formula & system & method & remark & log10 of an upper bound on the rate constant in cm³ molecule⁻¹ s⁻¹ (100 °C, high-pressure limit) & log10 of an upper bound on the rate constant in cm³ molecule⁻¹ s⁻¹ (200 °C, high-pressure limit) & log10 of an upper bound on the rate constant in cm³ molecule⁻¹ s⁻¹ (300 °C, high-pressure limit) & log10 of an upper bound on the rate constant in cm³ molecule⁻¹ s⁻¹ (400 °C, high-pressure limit) \\
\hline
gas-phase ligand exchange YCp3 + AlH3 → YHCp2 + AlH2Cp & - & collision-limit rate theory on r2SCAN-D4//ωB97X-D3(BJ) & not checked against measurements; no saddle was found, and the real rate may be far lower & -18.3 & -15.6 & -13.8 & -12.5 \\
vapor-phase conversion of Ta(CH$_3$)F$_4$ and Al(CH$_3$)$_3$ into Ta(CH$_3$)$_2$F$_3$ and Al(CH$_3$)$_2$F by exchange of ligands & - & collision theory for hard spheres 5 Å across & not checked against measurements; no saddle was found, and the real rate may be far lower & -9.5 & -9.5 & -9.4 & -9.4 \\
the gas-phase ligand exchange Sc(Me-amd)Cp2 + AlCl3 → Sc(Me-amd)CpCl + AlCpCl2 & Me-amd: N,N'-dimethylacetamidinate & collision-limit rate theory on PW6B95-D3(BJ)//ωB97X-D3(BJ) & not checked against measurements; no saddle was found, and the real rate may be far lower; the pair may be trapped as a complex & -10.6 & -10.1 & -9.8 & -9.7 \\
gas-phase ligand exchange MoHCp(CO)3 + Al(CH3)3 → MoH(CH3)(CO)3 + Al(CH3)2Cp & - & collision-limit rate theory on PBE0-D3(BJ)//ωB97X-D3(BJ) & not checked against measurements; no saddle was found, and the real rate may be far lower & -42.3 & -34.9 & -30.1 & -26.8 \\
gas-phase abstraction SiH(N(CH3)2)3 + Br → SiH(N(CH2)(CH3))(N(CH3)2)2 + HBr & - & collision-limit rate theory on PW6B95-D3(BJ)//ωB97X-D3(BJ) & no saddle was found, and the real rate may be far lower & -9.7 & -9.6 & -9.5 & -9.4 \\
the gas-phase ligand exchange ZrH3Cl + BH3 → ZrH4 + BH2Cl & - & collision-limit rate theory on CCSD(T)//ωB97X-D3(BJ) & not checked against measurements; no saddle was found, and the real rate may be far lower; the pair may be trapped as a complex & -27.9 & -24.0 & -21.4 & -19.6 \\
the gas-phase insertion WCl5 + SiHCl → W(SiHCl2)Cl4 & - & collision theory for hard spheres 5 Å across & not checked against measurements; no saddle was found, and the real rate may be far lower; may be far slower at low pressure & -9.5 & -9.5 & -9.4 & -9.4 \\
homogeneous gas reaction MoO$_2$Br$_2$ + GeH$_3$ → MoO$_2$Br + GeH$_3$Br (abstraction route) & - & collision-limit rate theory on PW6B95-D3(BJ)//ωB97X-D3(BJ) & not checked against measurements; no saddle was found, and the real rate may be far lower & -9.6 & -9.5 & -9.5 & -9.5 \\
protolytic elimination of HF from Ti(NH$_2$)F$_3$ + NH$_3$ to form Ti(NH$_2$)$_2$F$_2$ in the gas phase & - & collision-limit rate theory on PBE0-D3(BJ)//ωB97X-D3(BJ) & the same calculation in ωB97M-V missed its lab check on rates; no saddle was found, and the real rate may be far lower & -23.1 & -20.1 & -18.2 & -16.8 \\
the gas-phase ligand exchange ZrF4 + GeH4 → ZrHF3 + GeH3F & - & collision-limit rate theory on CCSD(T)//ωB97X-D3(BJ) & not checked against measurements; no saddle was found, and the real rate may be far lower & -32.1 & -27.0 & -23.7 & -21.3 \\
vapor-phase conversion of CuI and BCl$_3$ into CuCl and BCl$_2$I by exchange of ligands & - & collision-limit rate theory on ωB97M-V//ωB97X-D3(BJ) & not checked against measurements; no saddle was found, and the real rate may be far lower & -19.0 & -16.8 & -15.4 & -14.4 \\
the gas-phase protolysis Sc(CH3O)2Br + CH3OH → Sc(CH3O)3 + HBr & - & collision-limit rate theory on PBE0-D3(BJ)//ωB97X-D3(BJ) & the same calculation in ωB97M-V missed its lab check on rates; no saddle was found, and the real rate may be far lower & -17.2 & -15.6 & -14.6 & -13.9 \\
vapor-phase conversion of MoH(O)$_2$Br and BH$_3$ into MoH$_2$(O)$_2$ and BH$_2$Br by exchange of ligands & - & collision-limit rate theory on ωB97M-V//ωB97X-D3(BJ) & not checked against measurements; no saddle was found, and the real rate may be far lower; the pair may be trapped as a complex & -17.7 & -15.8 & -14.6 & -13.8 \\
protolytic elimination of HCl from AlH$_2$Cl + H$_2$ to form AlH$_3$ in the gas phase & - & collision-limit rate theory on r2SCAN-D4//ωB97X-D3(BJ) & the same calculation in ωB97M-V missed its lab check on rates; no saddle was found, and the real rate may be far lower & -31.0 & -26.3 & -23.2 & -21.0 \\
gas-phase insertion ScCp2Cl + SiF2 → Sc(SiClF2)Cp2 & - & collision-limit rate theory on r2SCAN-D4//ωB97X-D3(BJ) & the same calculation in ωB97M-V missed its lab check on rates; no saddle was found, and the real rate may be far lower; may be far slower at low pressure; the bond is only partly broken in the product & -9.5 & -9.5 & -9.4 & -9.4 \\
the gas-phase protolysis InCl2F + HF → InClF2 + HCl & - & collision-limit rate theory on ωB97M-V//ωB97X-D3(BJ) & this method missed its lab check on rates; no saddle was found, and the real rate may be far lower & -17.0 & -15.3 & -14.2 & -13.4 \\